Compound, Symmetry, Functional, Result
rhombohedral MgSn(CO3)2, "R-3, rhombohedral", r2SCAN meta-GGA, rigidity modulus 38 GPa; Young's modulus of elasticity 100 GPa
monoclinic BaGe2Se2S3, "C2, monoclinic", r²SCANh, calculated Eg 3.07 eV